DFT results

r2SCAN run on Nb2Ru3Ge2 in R3m (remark: may be too low, without LO-TO splitting) finished: phonon cut-off frequency ν_max = 310 1/cm
r2SCAN run on Ni2TiIn in Fm-3m finished: phonon cut-off frequency ν_max = 247 1/cm, ⟨ω_ph⟩ = 160 1/cm, Debye temperature Θ_D based on the mean phonon frequency ⟨ω⟩ = 308 K, width of the widest forbidden frequency range between phonon bands = 0 1/cm, phonon zero-point energy E_ZP = 29.8 meV per atom, heat capacity per unit mass at constant volume and 298 K = 0.337 J g⁻¹ K⁻¹
r2SCAN run on fluorite-type PtGa2 in Fm-3m finished: phonon cut-off frequency ν_max = 200 1/cm, ⟨ω_ph⟩ = 132 1/cm, Debye temperature Θ_D based on the mean phonon frequency ⟨ω⟩ = 253 K, width of the widest forbidden frequency range between phonon bands = 0 1/cm, phonon zero-point energy E_ZP = 24.6 meV per atom, heat capacity per unit mass at constant volume and 298 K = 0.215 J g⁻¹ K⁻¹
r2SCAN run on Rb2NaRhH6 in P-3m1 finished: phonon cut-off frequency ν_max = 1826 1/cm, ⟨ω_ph⟩ = 660 1/cm, Debye temperature Θ_D based on the mean phonon frequency ⟨ω⟩ = 1267 K, width of the widest forbidden frequency range between phonon bands = 467 1/cm, phonon zero-point energy E_ZP = 122.8 meV per atom, heat capacity per unit mass at constant volume and 298 K = 0.457 J g⁻¹ K⁻¹